Calculated properties

Q: What does PBEsol give for AsB₄GaP₃Sb in P1?
A: The hole conductivity effective mass (directional harmonic mean) is 0.315 m_0 and the mixing energy relative to GaB₄P₄Sb and GaB₄As₄Sb in the I4̄ structure is 1.828 meV per atom.

Q: What does PBEsol give for strontium molybdenum sulfide (SrMo₂S₆) in C2/m (remark: doubtful)?
A: The hole conductivity effective mass (directional harmonic mean) is 0.430 m_0.

Task: estimate the PBEsol result for RbSbTe₂ in R3m.
Answer: hole conductivity effective mass (directional harmonic mean) 0.980 m_0, isotropic shear modulus μ (Hill approximation) 14.89 GPa, aggregate Young's modulus Y (VRH) 37.97 GPa, C11 46.15 GPa and C12 18.29 GPa

Q: What does r2SCAN give for ordered Na₀.₇₅Li₀.₂₅N₃ in C2/m?
A: The hole conductivity effective mass (directional harmonic mean) is 2.152 m_0 and the mixing energy relative to LiN₃ and NaN₃ in the C2/m structure is 10.11 meV per atom.

Q: What does LDA give for lithium vanadium oxide (Li₃VO₄) in P2/c?
A: The hole conductivity effective mass (directional harmonic mean) is 1.370 m_0.

Task: estimate the r2SCAN+D3(BJ) result for a free-standing 2D crystal of yttrium bromide (YBr₃) in R3̄ (3-layer stack).
Answer: hole conductivity effective mass (directional harmonic mean) 4.593 m_0

Task: estimate the PBEsol result for C₃GeS₃Si₂Zn₃ in P31m.
Answer: hole conductivity effective mass (directional harmonic mean) 0.551 m_0, isotropic shear modulus μ (Hill approximation) 81.31 GPa, aggregate Young's modulus Y (VRH) 201.9 GPa, highest Γ-point phonon frequency of the simulation cell 717.7 cm^-1, mixing energy relative to ZnGeCS and ZnSiCS in the P3m1 structure -4.081 meV per atom and isotropic Poisson ratio (VRH) 0.242

Q: What does r2SCAN+D3(BJ) give for a free-standing 2D crystal of 2H-S₂Sn in P3̄m1 (number of layers: 1)?
A: The hole conductivity effective mass (directional harmonic mean) is 0.465 m_0.